Simulation summary

formula & system & functional & average distance from each atom to its closest neighbor [angstrom] & separation of the outermost nuclei along the surface normal [angstrom] & unit-cell parameter a [angstrom] & mean distance d_avg of the 6 nearest atoms from the Hf site [angstrom] \\
\hline
Hf2SSe2Te & sheet & PBE+D3(BJ) & 2.658 & 9.490 & 3.718 & 2.689 \\